When In randomly substituted for Al in nickel monoaluminide in Pm-3m (defect-to-lattice-site ratio 6.1:100, corresponding to 12% of the aluminum positions) is calculated with r²SCAN on PBEsol geometries, the approximate percentage of the projected density of states at EF on Ni atoms is 88 %, the approximate percentage of the projected density of states at EF on Al atoms is 8 % and the approximate percentage of the projected density of states at EF on In atoms is 4 %.

When Sn randomly substituted for Mo in molybdenum in Im-3m (defect-to-lattice-site ratio 12.0:100) is calculated with r²SCAN on PBEsol geometries, the approximate percentage of the projected density of states at EF on Mo atoms is 96 % and the approximate percentage of the projected density of states at EF on Sn atoms is 4 %.

We ran r²SCAN on PBEsol geometries on Mg randomly substituted for Al in scandium trialuminide in Pm-3m (defect-to-lattice-site ratio 5.8:100, corresponding to 8% of the aluminum positions) and found that its approximate percentage of the projected density of states at EF on Sc atoms is 73 %, its approximate percentage of the projected density of states at EF on Al atoms is 26 % and its approximate percentage of the projected density of states at EF on Mg atoms is 2 %.

When Ge randomly substituted for Ta in tantalum in Im-3m (defect-to-lattice-site ratio 3.0:100) is calculated with r²SCAN on PBEsol geometries, the approximate percentage of the projected density of states at EF on Ta atoms is 100 % and the approximate percentage of the projected density of states at EF on Ge atoms is 0.0 %.

When Pd randomly substituted for Al in aluminum in Fm-3m (defect-to-lattice-site ratio 12.0:100) is calculated with r²SCAN on PBEsol geometries, the approximate percentage of the projected density of states at EF on Al atoms is 62 % and the approximate percentage of the projected density of states at EF on Pd atoms is 38 %.